Relaxed structures from a DFT study of interstitial N inside the layer in free-standing monolayer InSe

They can include metastable forms and reference structures, such as a clean host or a free molecule. Learned potentials proposed many of the starting structures, and made any amorphous part.

A slab (In72NSe72, charge -2, net moment 1 μB), relaxed in r2SCAN+rVV10:
145
Lattice="24.0428 0 0 -12.0214 20.8217 0 0 0 21" pbc="T T F"
Se 0.108 2.503 7.548
Se 9.907 19.477 7.552
Se -9.974 19.64 7.813
Se 4.042 2.326 7.935
Se -8.013 16.191 7.943
Se 12.029 16.158 7.931
Se -6.007 19.667 7.944
Se 8.04 2.316 7.96
Se 12.053 2.311 7.995
Se 16.075 2.299 8.036
Se 20.082 2.286 8.015
Se -1.981 5.662 8.048
Se 2.018 5.823 7.998
Se 6.023 5.797 7.963
Se 10.035 5.781 7.985
Se 14.054 5.767 8.005
Se 18.068 5.75 8.037
Se -3.992 9.217 8.026
Se -0.001 9.247 8.009
Se 12.033 9.239 7.983
Se 16.047 9.228 7.994
Se 4.009 9.265 7.985
Se 8.015 9.253 7.985
Se -6.001 12.71 7.985
Se -2.001 12.718 8.008
Se 2.002 12.725 8.007
Se 6.002 12.717 7.983
Se 10.012 12.706 7.961
Se 14.036 12.7 7.957
Se -4 16.191 7.981
Se 0.007 16.195 8.007
Se 4.014 16.201 8.01
Se 7.989 16.163 7.996
Se -1.987 19.664 7.986
Se 2.043 19.671 8.027
Se 6.13 19.708 8.052
In 23.901 0.083 8.676
In 1.945 3.426 9.148
In 10.029 17.421 9.148
In 3.963 0.002 9.197
In 6.019 3.472 9.225
In 10.026 10.408 9.248
In 14.044 10.399 9.249
In -8.016 13.888 9.229
In 12.024 13.873 9.221
In -6.026 17.361 9.225
In 14 17.387 9.195
In -4.015 20.82 9.231
In 14.073 3.446 9.281
In 18.13 3.414 9.307
In 10.038 3.459 9.252
In -3.914 6.855 9.284
In -0.056 6.888 9.261
In 4.013 6.945 9.257
In 8.02 6.934 9.25
In 12.047 6.925 9.26
In 16.074 6.911 9.28
In -5.991 10.39 9.266
In -1.999 10.394 9.282
In 1.996 10.4 9.27
In 6.007 10.414 9.262
In -4.01 13.881 9.264
In 0.001 13.881 9.28
In 4.013 13.894 9.269
In 8.013 13.874 9.255
In -2.004 17.353 9.265
In 2.021 17.357 9.282
In 6.03 17.427 9.261
In 0.028 20.815 9.267
In 4.128 20.784 9.284
In 20.53 0.047 9.405
In 22.246 3.023 9.401
N 22.519 0.884 10.101
In 23.722 0.189 11.773
In 7.966 0.003 12.015
In 12.001 -0.002 12.049
In 1.889 3.419 11.955
In 5.981 3.471 12.004
In 10.009 3.464 12.035
In 3.993 6.935 12.035
In 8.004 6.936 12.034
In 12.029 6.936 12.043
In -6.019 10.43 12.048
In 6.001 10.417 12.046
In 10.017 10.421 12.032
In 14.027 10.422 12.033
In -4.026 13.896 12.049
In 8.011 13.896 12.032
In 12.007 13.907 12
In 16.002 13.921 12.013
In -6.051 17.376 12.011
In -2.026 17.36 12.049
In -10.068 17.46 11.977
In 10.005 17.475 11.955
In -8.133 20.81 11.979
In 18.077 3.444 12.091
In 14.042 3.458 12.063
In -1.996 3.583 12.113
In -3.991 6.946 12.073
In -0.035 6.947 12.051
In 16.048 6.932 12.063
In -2.009 10.415 12.068
In 1.995 10.412 12.053
In -0.011 13.888 12.065
In 4.002 13.888 12.053
In 1.998 17.355 12.068
In 5.99 17.378 12.051
In 4.009 20.806 12.074
In 7.923 20.758 12.115
Se 3.961 2.324 13.219
Se 11.99 16.228 13.218
Se -10.159 19.746 13.201
Se 7.989 2.318 13.292
Se 12.007 2.316 13.323
Se 1.995 5.751 13.257
Se 6.007 5.778 13.306
Se 10.014 5.783 13.308
Se 14.023 5.785 13.329
Se 18.035 5.788 13.35
Se -4.029 9.287 13.339
Se 0.002 9.274 13.343
Se 4.005 9.252 13.324
Se 8.016 9.254 13.306
Se 12.02 9.259 13.307
Se 16.019 9.265 13.322
Se -2.025 12.743 13.334
Se 1.998 12.728 13.331
Se 6.012 12.728 13.323
Se 10.022 12.731 13.301
Se 14.009 12.744 13.288
Se -6.046 12.756 13.308
Se -8.071 16.239 13.261
Se -4.048 16.218 13.306
Se -0.026 16.204 13.334
Se 3.993 16.183 13.342
Se 8.04 16.218 13.258
Se -6.077 19.692 13.264
Se -2.048 19.679 13.309
Se 1.964 19.668 13.34
Se -0.013 2.34 13.378
Se 16.026 2.31 13.351
Se 20.052 2.304 13.376
Se 9.992 19.663 13.376
Se -2.009 5.89 13.452
Se 5.917 19.618 13.451

A slab (In72NSe72, charge -2, net moment 1 μB), relaxed in r2SCAN+rVV10:
145
Lattice="24.0428 0 0 -12.0214 20.8217 0 0 0 21" pbc="T T F"
Se 0.083 2.542 7.54
Se 9.862 19.483 7.538
Se 8.049 2.326 7.947
Se 4.048 2.371 7.877
Se 6.03 5.814 7.948
Se 10.002 12.693 7.944
Se 14.034 12.689 7.944
Se 11.994 16.132 7.871
Se -7.997 16.172 7.866
Se -3.995 16.189 7.943
Se -9.982 19.647 7.857
Se -5.98 19.665 7.868
Se 12.074 2.314 7.994
Se 2.018 5.829 8.005
Se 10.044 5.783 7.978
Se 14.066 5.762 8.008
Se -3.986 9.201 8.02
Se -0.004 9.244 7.996
Se 12.036 9.233 7.976
Se 16.057 9.21 7.993
Se 4.008 9.269 7.975
Se 8.015 9.254 7.977
Se -5.999 12.696 7.962
Se -2 12.712 7.983
Se 2.003 12.725 7.992
Se 5.998 12.716 7.973
Se 0.012 16.198 7.982
Se 4.014 16.204 7.991
Se 7.983 16.16 7.998
Se -1.972 19.672 7.962
Se 2.059 19.675 8.017
Se 20.167 2.239 8.145
Se 16.112 2.301 8.054
Se -1.971 5.609 8.131
Se 18.088 5.72 8.055
Se 6.179 19.729 8.127
In 23.888 0.091 8.47
In 4.041 0.045 9.111
In 1.971 3.44 9.137
In 14.004 17.302 9.107
In 10.028 17.395 9.129
In 8.018 -0.001 9.2
In 6.034 3.494 9.203
In 10.053 3.464 9.245
In 8.031 6.939 9.246
In 10.029 10.398 9.243
In 14.049 10.385 9.242
In -8.01 13.881 9.198
In -4.008 13.879 9.234
In 8.01 13.856 9.247
In 12.015 13.851 9.197
In -6.023 17.36 9.167
In -2.001 17.355 9.233
In 14.09 3.446 9.287
In 18.151 3.403 9.35
In -3.915 6.858 9.297
In -0.051 6.909 9.269
In 12.055 6.923 9.26
In 16.085 6.898 9.287
In 4.028 6.958 9.252
In -5.986 10.383 9.259
In -2 10.397 9.271
In 1.994 10.403 9.26
In 6.008 10.413 9.257
In -0.003 13.883 9.256
In 4.01 13.895 9.257
In 2.018 17.356 9.267
In 6.014 17.414 9.259
In 0.037 20.816 9.258
In 4.124 20.785 9.291
In 20.601 0 9.499
In -1.72 2.98 9.5
N 22.772 0.734 10.137
In 3.947 0.058 11.879
In 13.945 17.377 11.875
In 7.955 0.006 11.992
In 11.991 0 12.045
In 23.584 0.266 11.999
In 1.91 3.445 11.96
In 5.994 3.49 11.99
In 10.016 3.468 12.033
In 8.016 6.94 12.034
In 12.033 6.936 12.047
In 4.011 6.95 12.032
In -6.025 10.44 12.045
In 1.994 10.419 12.048
In 6.003 10.416 12.045
In 10.02 10.412 12.031
In 14.028 10.415 12.03
In -4.032 13.904 12.021
In -0.017 13.892 12.044
In 3.996 13.887 12.044
In 8.009 13.876 12.027
In 11.998 13.888 11.983
In 15.995 13.931 11.989
In -6.061 17.382 11.957
In -2.034 17.363 12.021
In 5.965 17.354 12.046
In 9.994 17.446 11.951
In 14.041 3.462 12.074
In 18.059 3.455 12.133
In 16.046 6.933 12.074
In -4.018 6.974 12.083
In -0.025 6.981 12.055
In -2.013 10.427 12.062
In 1.986 17.353 12.057
In 3.974 20.816 12.077
In -2.005 3.603 12.188
In 7.9 20.757 12.188
Se -10.274 19.814 12.863
Se 3.968 2.329 13.209
Se 8.032 16.21 13.246
Se 11.989 16.222 13.205
Se -8.096 16.276 13.221
Se -6.12 19.696 13.223
Se 7.984 2.316 13.273
Se 12.006 2.313 13.325
Se 2.002 5.762 13.252
Se 6.012 5.781 13.305
Se 10.017 5.782 13.312
Se 14.024 5.786 13.341
Se -4.031 9.307 13.347
Se 4.002 9.258 13.323
Se 8.016 9.256 13.309
Se 12.024 9.259 13.31
Se 16.022 9.27 13.325
Se 1.989 12.735 13.32
Se 6.006 12.73 13.32
Se 10.022 12.728 13.3
Se -6.056 12.778 13.289
Se -2.034 12.757 13.317
Se 14.009 12.752 13.269
Se -4.071 16.233 13.269
Se -0.041 16.207 13.316
Se 3.976 16.179 13.345
Se -2.07 19.679 13.29
Se 1.948 19.661 13.344
Se 16.018 2.305 13.38
Se 20.049 2.307 13.424
Se 18.033 5.797 13.381
Se -2.013 5.913 13.447
Se -0.001 9.292 13.35
Se 5.893 19.608 13.442
Se 0.01 2.402 13.462
Se 9.948 19.61 13.459

A slab (In72NSe72, charge +1, net moment 2 μB), relaxed in HSE06:
145
Lattice="24.2335 0 0 -12.1167 20.9868 0 0 0 21" pbc="T T F"
Se 9.997 19.676 7.591
Se 0.036 2.478 7.651
Se 8.081 2.335 7.845
Se 12.122 2.33 7.846
Se 16.157 2.337 7.83
Se 4.048 2.352 7.842
Se 6.067 5.837 7.839
Se 10.104 5.828 7.844
Se 14.143 5.83 7.844
Se 18.183 5.834 7.837
Se -4.039 9.339 7.844
Se 0.001 9.348 7.837
Se 4.038 9.333 7.84
Se 8.079 9.324 7.845
Se 12.122 9.321 7.843
Se 16.161 9.326 7.844
Se -6.064 12.834 7.844
Se -2.026 12.835 7.845
Se 2.014 12.83 7.846
Se 6.05 12.816 7.843
Se 10.098 12.805 7.837
Se 14.138 12.819 7.844
Se -8.091 16.332 7.843
Se -4.05 16.332 7.844
Se -0.006 16.329 7.847
Se 4.023 16.313 7.824
Se 12.105 16.3 7.849
Se -6.073 19.829 7.845
Se -2.026 19.825 7.845
Se 2.014 19.816 7.836
Se 2.03 5.844 7.866
Se -2.013 5.857 7.861
Se 8.078 16.287 7.856
Se -10.09 19.817 7.866
Se 20.239 2.339 7.975
Se 6.077 19.818 7.996
In 24.1 0.063 8.61
In 8.226 20.947 9.043
In 4.056 0.037 9.104
In 8.073 0.005 9.099
In 12.109 -0.001 9.099
In 16.104 0.026 9.104
In -1.913 3.526 9.099
In 2.032 3.507 9.093
In 6.077 3.516 9.1
In 10.101 3.501 9.1
In 14.131 3.505 9.099
In 18.135 3.528 9.104
In -4.042 7.017 9.102
In 0.013 7.033 9.103
In 4.061 7.012 9.102
In 8.087 6.995 9.1
In 12.119 6.994 9.1
In 16.156 7.001 9.099
In -6.06 10.503 9.1
In -2.019 10.506 9.1
In 2.022 10.5 9.1
In 6.059 10.485 9.1
In 10.101 10.476 9.1
In 14.138 10.485 9.099
In 8.077 13.946 9.102
In -4.045 13.999 9.1
In -0.006 13.995 9.1
In 4.033 13.984 9.099
In 12.112 13.956 9.1
In 16.151 13.993 9.098
In 6.042 17.407 9.106
In -6.067 17.495 9.099
In -2.029 17.493 9.1
In 2.014 17.483 9.099
In 10.093 17.467 9.09
In 14.118 17.458 9.104
N 23.228 0.373 10.5
In 4.056 0.036 11.894
In 8.073 0.005 11.9
In 12.109 -0.001 11.9
In 16.104 0.026 11.896
In -1.914 3.527 11.902
In 2.032 3.507 11.908
In 6.077 3.516 11.9
In 10.101 3.501 11.9
In 14.131 3.505 11.901
In 18.135 3.527 11.896
In -4.042 7.017 11.899
In 0.013 7.033 11.899
In 4.061 7.012 11.899
In 8.087 6.995 11.901
In 12.119 6.994 11.9
In 16.156 7.001 11.901
In -6.06 10.504 11.899
In -2.019 10.506 11.901
In 2.022 10.5 11.901
In 6.059 10.485 11.901
In 10.101 10.477 11.9
In 14.138 10.485 11.9
In 8.078 13.946 11.899
In -4.045 14 11.899
In -0.006 13.995 11.9
In 4.033 13.984 11.902
In 12.113 13.956 11.899
In 16.151 13.993 11.9
In 6.042 17.407 11.894
In -6.067 17.495 11.899
In -2.029 17.493 11.899
In 2.014 17.483 11.901
In 10.093 17.467 11.909
In 14.118 17.458 11.894
In 8.227 20.948 11.957
In 24.1 0.063 12.39
Se 20.238 2.339 13.026
Se 6.077 19.818 13.004
Se 2.03 5.844 13.136
Se -2.013 5.857 13.141
Se 8.078 16.287 13.144
Se 12.106 16.3 13.149
Se -10.09 19.816 13.133
Se 8.082 2.335 13.155
Se 12.122 2.33 13.153
Se 16.157 2.337 13.17
Se 4.048 2.351 13.158
Se 6.067 5.837 13.162
Se 10.104 5.828 13.157
Se 14.143 5.83 13.155
Se 18.183 5.834 13.163
Se -4.04 9.34 13.156
Se 0.001 9.348 13.165
Se 4.038 9.334 13.161
Se 8.079 9.324 13.156
Se 12.122 9.321 13.157
Se 16.161 9.327 13.155
Se -6.064 12.834 13.155
Se -2.026 12.836 13.155
Se 2.014 12.83 13.155
Se 6.05 12.816 13.158
Se 10.098 12.805 13.163
Se 14.138 12.819 13.155
Se -8.091 16.332 13.155
Se -4.05 16.333 13.154
Se -0.007 16.329 13.152
Se 4.022 16.313 13.176
Se -6.073 19.829 13.154
Se -2.027 19.825 13.154
Se 2.014 19.816 13.163
Se 0.036 2.478 13.35
Se 9.998 19.676 13.409

A slab (In72NSe72, charge +1), relaxed in HSE06:
145
Lattice="24.2335 0 0 -12.1167 20.9868 0 0 0 21" pbc="T T F"
Se 0.005 2.535 7.573
Se -2.055 5.954 7.586
Se 2.067 5.962 7.572
Se 4.125 2.285 7.658
Se 20.134 2.281 7.685
Se 6.085 5.84 7.736
Se 18.165 5.835 7.745
Se -4.061 9.386 7.727
Se 0.004 9.397 7.703
Se 4.072 9.388 7.724
Se 8.111 2.324 7.762
Se 12.127 2.329 7.776
Se 16.144 2.323 7.771
Se 10.114 5.831 7.765
Se 14.136 5.83 7.767
Se 8.098 9.346 7.769
Se 12.123 9.338 7.787
Se 16.149 9.345 7.772
Se 10.115 12.847 7.825
Se 14.129 12.847 7.823
Se -6.074 12.866 7.791
Se -2.025 12.87 7.764
Se 2.035 12.869 7.763
Se 6.085 12.865 7.792
Se -4.052 16.346 7.808
Se 0.007 16.346 7.788
Se 4.065 16.346 7.812
Se -6.065 19.821 7.825
Se -2.013 19.823 7.791
Se 2.032 19.824 7.794
Se 6.086 19.821 7.841
Se -8.114 16.371 7.873
Se 8.125 16.369 7.877
Se 12.121 16.353 7.912
Se -10.152 19.878 7.971
Se 10.165 19.864 7.966
In 2.133 3.621 8.742
In 22.122 3.618 8.777
In 0.001 0.341 8.945
In 0.006 7.032 8.869
In 4.063 7.048 8.944
In 8.096 0.009 9.044
In 12.126 0.004 9.042
In 6.089 3.504 8.978
In 10.117 3.504 9.026
In 14.136 3.504 9.03
In 18.166 3.501 8.992
In -4.051 7.049 8.953
In 8.099 7.006 9.008
In 12.125 6.999 9.03
In 16.15 7.005 9.013
In -6.07 10.521 9.021
In -2.025 10.526 8.983
In 2.035 10.525 8.981
In 6.082 10.519 9.019
In 10.108 10.495 9.049
In 14.138 10.495 9.05
In -4.04 14.008 9.046
In 0.005 14.009 9.027
In 4.051 14.006 9.048
In 4.067 0.041 9.068
In 16.155 0.007 9.053
In 20.194 0.033 9.09
In -8.084 14.002 9.075
In 8.093 14.002 9.077
In 12.123 13.982 9.109
In -6.051 17.498 9.093
In -2.014 17.497 9.051
In 2.026 17.497 9.054
In 6.064 17.495 9.101
In 10.119 17.502 9.183
In 14.123 17.506 9.174
N -0.175 0.708 10.989
In 2.233 3.595 11.516
In 22.02 3.615 11.552
In 0.005 6.991 11.672
In 4.043 7.001 11.749
In 8.098 0 11.844
In 12.123 0 11.842
In 6.089 3.494 11.785
In 10.111 3.499 11.826
In 14.139 3.499 11.831
In 18.164 3.491 11.798
In -4.036 7.011 11.758
In 8.088 6.99 11.807
In 12.124 6.986 11.83
In 16.158 6.991 11.813
In -6.048 10.476 11.82
In -2.015 10.492 11.782
In 2.024 10.489 11.78
In 6.056 10.47 11.818
In 10.1 10.466 11.85
In -4.026 13.982 11.847
In 0.005 13.987 11.827
In 4.034 13.978 11.848
In 4.07 0.017 11.867
In 16.149 -0.002 11.852
In 20.196 0.006 11.889
In 14.144 10.468 11.85
In 8.055 13.924 11.874
In 12.122 13.93 11.909
In 16.184 13.93 11.873
In -6.032 17.475 11.89
In -2.008 17.486 11.851
In 2.017 17.485 11.854
In 6.04 17.472 11.898
In 10.04 17.335 11.981
In 14.192 17.348 11.969
Se 0 2.187 12.13
In 12.089 20.392 12.582
Se 1.994 5.782 12.946
Se 4.007 2.38 13.034
Se -1.987 5.811 12.965
Se 6.04 5.825 13.025
Se 18.205 5.827 13.034
Se 0.005 9.279 12.992
Se 4.022 9.296 13.045
Se 8.077 2.341 13.079
Se 12.123 2.335 13.091
Se 16.169 2.34 13.086
Se 20.245 2.377 13.051
Se 10.095 5.827 13.08
Se 14.149 5.828 13.083
Se -4.016 9.308 13.05
Se 8.068 9.305 13.084
Se 12.122 9.307 13.101
Se 16.176 9.308 13.086
Se -6.024 12.785 13.111
Se -2.004 12.8 13.076
Se 2.011 12.796 13.076
Se 6.03 12.776 13.111
Se 10.085 12.783 13.138
Se 14.158 12.785 13.139
Se -4.013 16.308 13.122
Se 0.003 16.31 13.101
Se 4.018 16.303 13.125
Se -6.042 19.829 13.123
Se -2.011 19.821 13.104
Se 2.019 19.82 13.107
Se 6.05 19.825 13.13
Se -8.006 16.241 13.178
Se 8.005 16.226 13.189
Se 12.123 16.26 13.215
Se -9.866 19.649 13.374
Se 9.846 19.61 13.428

A slab (In72NSe72, net moment 1 μB), relaxed in HSE06:
145
Lattice="24.2335 0 0 -12.1167 20.9868 0 0 0 21" pbc="T T F"
Se 0.027 2.491 7.624
Se 9.973 19.717 7.621
Se 8.08 2.338 7.845
Se 12.124 2.333 7.849
Se 16.169 2.328 7.847
Se 6.063 5.839 7.839
Se 10.102 5.83 7.845
Se 14.143 5.825 7.849
Se 18.185 5.819 7.847
Se -4.042 9.331 7.848
Se -0.004 9.339 7.842
Se 4.036 9.337 7.842
Se 8.076 9.329 7.847
Se 12.119 9.323 7.846
Se 16.159 9.321 7.848
Se -6.066 12.83 7.845
Se -2.028 12.832 7.847
Se 2.012 12.83 7.849
Se 6.049 12.823 7.842
Se 10.092 12.817 7.839
Se 14.132 12.821 7.845
Se -8.093 16.331 7.847
Se -4.051 16.331 7.845
Se -0.01 16.328 7.848
Se 4.027 16.321 7.843
Se -10.079 19.809 7.82
Se -6.073 19.831 7.848
Se -2.027 19.826 7.846
Se 2.015 19.822 7.85
Se 20.234 2.308 7.898
Se 4.038 2.35 7.853
Se -2.022 5.834 7.854
Se 2.025 5.846 7.87
Se 8.067 16.311 7.873
Se 12.101 16.314 7.855
Se 6.054 19.821 7.855
In 24.115 0.068 8.605
In 4.035 0.024 9.1
In 8.073 0.006 9.098
In 12.115 0 9.101
In -1.952 3.475 9.105
In 1.995 3.497 9.09
In 6.068 3.514 9.099
In 10.105 3.499 9.099
In 14.151 3.493 9.102
In 18.19 3.488 9.106
In -4.035 6.996 9.103
In -0.014 7.011 9.102
In 4.051 7.012 9.101
In 8.083 6.997 9.099
In 12.124 6.991 9.1
In 16.167 6.986 9.101
In -6.059 10.496 9.1
In -2.024 10.499 9.1
In 2.015 10.498 9.101
In 6.055 10.496 9.1
In 10.099 10.488 9.099
In 14.139 10.486 9.099
In -4.047 13.997 9.099
In -0.008 13.996 9.101
In 4.033 13.994 9.101
In 8.07 13.973 9.103
In 12.107 13.974 9.099
In 16.148 13.992 9.098
In -6.069 17.495 9.098
In -2.028 17.494 9.099
In 2.013 17.49 9.102
In 6.038 17.494 9.104
In 10.086 17.512 9.091
In 14.114 17.48 9.1
In 8.134 20.939 9.106
In 4.042 20.984 9.105
N 23.371 0.486 10.497
In 4.033 0.024 11.894
In 8.073 0.006 11.897
In 12.114 0 11.9
In -1.952 3.476 11.898
In 1.995 3.497 11.907
In 6.068 3.514 11.896
In 10.105 3.499 11.899
In 14.15 3.493 11.902
In 18.191 3.488 11.901
In -4.035 6.996 11.901
In -0.014 7.011 11.899
In 4.051 7.012 11.896
In 8.083 6.997 11.898
In 12.124 6.992 11.899
In 16.167 6.986 11.901
In -6.06 10.496 11.899
In -2.024 10.499 11.901
In 2.015 10.498 11.9
In 6.055 10.496 11.899
In 10.099 10.489 11.898
In 14.139 10.487 11.899
In -4.047 13.997 11.898
In -0.008 13.996 11.9
In 4.033 13.994 11.901
In 8.071 13.973 11.897
In 12.108 13.974 11.897
In 16.148 13.993 11.897
In -6.069 17.495 11.896
In -2.028 17.494 11.899
In 2.013 17.49 11.902
In 6.038 17.494 11.901
In 10.087 17.513 11.908
In 14.114 17.481 11.895
In 8.133 20.938 11.898
In 4.041 20.984 11.902
In 24.113 0.07 12.39
Se 4.039 2.35 13.142
Se 20.235 2.308 13.107
Se -2.021 5.835 13.15
Se 2.026 5.845 13.128
Se -8.093 16.332 13.147
Se 8.069 16.31 13.128
Se 12.102 16.314 13.142
Se -6.074 19.831 13.146
Se 8.079 2.337 13.151
Se 12.122 2.333 13.152
Se 16.168 2.329 13.159
Se 6.063 5.838 13.157
Se 10.101 5.83 13.152
Se 14.142 5.827 13.153
Se 18.184 5.82 13.158
Se -4.043 9.333 13.153
Se -0.004 9.34 13.159
Se 4.037 9.336 13.157
Se 8.077 9.328 13.15
Se 12.119 9.324 13.152
Se 16.158 9.323 13.152
Se -6.067 12.832 13.152
Se -2.029 12.833 13.153
Se 2.012 12.83 13.152
Se 6.05 12.823 13.158
Se 10.093 12.817 13.158
Se 14.133 12.822 13.151
Se -4.052 16.331 13.151
Se -0.011 16.328 13.153
Se 4.027 16.32 13.161
Se -10.079 19.81 13.173
Se -2.029 19.826 13.152
Se 2.013 19.822 13.154
Se 6.054 19.82 13.151
Se 0.029 2.49 13.375
Se 9.975 19.717 13.379

A slab (In72NSe72, net moment 1 μB), relaxed in HSE06:
145
Lattice="24.2335 0 0 -12.1167 20.9868 0 0 0 21" pbc="T T F"
Se -0.002 2.532 7.571
Se -2.063 5.956 7.579
Se 2.059 5.961 7.573
Se 4.122 2.285 7.652
Se 20.121 2.281 7.674
Se 6.079 5.839 7.732
Se 18.156 5.836 7.739
Se -4.067 9.386 7.723
Se -0.001 9.398 7.697
Se 4.066 9.386 7.721
Se 8.106 2.322 7.758
Se 12.12 2.327 7.77
Se 16.134 2.322 7.763
Se 10.107 5.831 7.76
Se 14.128 5.83 7.762
Se 8.092 9.346 7.766
Se 12.117 9.338 7.784
Se 16.141 9.345 7.768
Se 10.108 12.846 7.82
Se 14.124 12.847 7.821
Se -6.08 12.865 7.788
Se -2.03 12.868 7.758
Se 2.029 12.868 7.758
Se 6.079 12.864 7.788
Se -4.056 16.343 7.803
Se 0.001 16.342 7.783
Se 4.057 16.343 7.806
Se -6.067 19.816 7.822
Se -2.019 19.82 7.785
Se 2.024 19.821 7.787
Se 6.074 19.817 7.832
Se -8.12 16.369 7.869
Se 8.119 16.368 7.877
Se 12.113 16.353 7.914
Se -10.157 19.876 7.962
Se 10.156 19.869 7.955
In 2.129 3.615 8.741
In 22.112 3.616 8.764
In -0.005 0.335 8.94
In -4.058 7.046 8.947
In -0.002 7.032 8.865
In 4.057 7.046 8.942
In 8.091 0.006 9.039
In 12.119 0.002 9.036
In 16.147 0.006 9.045
In 6.082 3.502 8.973
In 10.11 3.503 9.021
In 14.129 3.503 9.023
In 18.156 3.5 8.983
In 8.092 7.006 9.004
In 12.118 6.999 9.025
In 16.143 7.005 9.008
In -2.03 10.524 8.978
In 2.029 10.524 8.977
In 6.076 10.519 9.015
In 10.102 10.496 9.046
In 14.132 10.496 9.046
In 18.157 10.52 9.016
In -4.045 14.006 9.041
In 0 14.007 9.022
In 4.044 14.006 9.042
In -2.019 17.495 9.045
In 2.02 17.495 9.047
In 4.062 0.039 9.062
In 20.183 0.031 9.08
In 8.088 14 9.074
In 12.116 13.982 9.107
In 16.144 14.003 9.072
In -6.057 17.494 9.088
In 6.056 17.494 9.095
In 10.113 17.511 9.18
In 14.119 17.508 9.173
N -0.131 0.696 10.987
In 2.226 3.591 11.518
In 22.014 3.609 11.544
In -0.002 6.989 11.67
In 4.035 6.999 11.749
In 12.117 -0.001 11.838
In 6.081 3.495 11.783
In 10.105 3.499 11.822
In 14.132 3.499 11.825
In 18.157 3.493 11.792
In -4.04 7.007 11.754
In 8.082 6.991 11.805
In 12.117 6.986 11.827
In 16.152 6.991 11.809
In -2.019 10.489 11.778
In 2.018 10.488 11.777
In 6.049 10.469 11.816
In 10.094 10.467 11.848
In 14.139 10.468 11.848
In 18.18 10.474 11.817
In -4.03 13.978 11.843
In 0 13.985 11.823
In 4.028 13.977 11.844
In -2.012 17.484 11.847
In 2.011 17.484 11.849
In -4.022 20.985 11.841
In 4.024 20.984 11.847
In 4.062 0.013 11.867
In 20.185 0.003 11.883
In 8.05 13.924 11.873
In 12.115 13.933 11.91
In 16.179 13.931 11.873
In -6.036 17.473 11.888
In 6.032 17.473 11.894
In 10.034 17.349 11.981
In 14.189 17.351 11.972
Se -0.005 2.179 12.126
In 12.091 20.406 12.609
Se 1.986 5.782 12.944
Se 4.005 2.379 13.034
Se 20.235 2.376 13.042
Se -1.992 5.805 12.961
Se 6.035 5.827 13.024
Se 18.198 5.828 13.03
Se -4.02 9.305 13.045
Se 0.001 9.278 12.99
Se 4.016 9.296 13.042
Se 8.073 2.341 13.073
Se 12.117 2.334 13.085
Se 16.162 2.34 13.079
Se 10.09 5.827 13.076
Se 14.143 5.827 13.078
Se 8.062 9.305 13.082
Se 12.117 9.306 13.098
Se 16.171 9.307 13.083
Se -6.027 12.782 13.107
Se -2.007 12.796 13.072
Se 2.006 12.794 13.072
Se 6.023 12.776 13.108
Se 10.079 12.782 13.137
Se 14.153 12.784 13.136
Se -4.014 16.304 13.117
Se -0.001 16.307 13.097
Se 4.01 16.301 13.121
Se -6.043 19.826 13.119
Se -2.014 19.819 13.1
Se 2.012 19.818 13.103
Se 6.039 19.824 13.125
Se -8.006 16.238 13.179
Se 7.999 16.228 13.182
Se 12.116 16.262 13.211
Se -9.864 19.647 13.383
Se 9.838 19.621 13.429
